Simulation summary

rhombohedral YTlSeTe (space group R3m, no. 160), Zr(Y), 1 of 7 replaced by LDA (remark: doubtful: the moment doesn't fit the electron count, so bands are partly filled on this k-mesh) => total spin magnetic moment of the cell 0.502 Bohr magnetons, largest on-site spin moment 0.293 Bohr magnetons
TiVO4 (space group I41md) by r²SCAN => heat of formation -3.0 eV per atom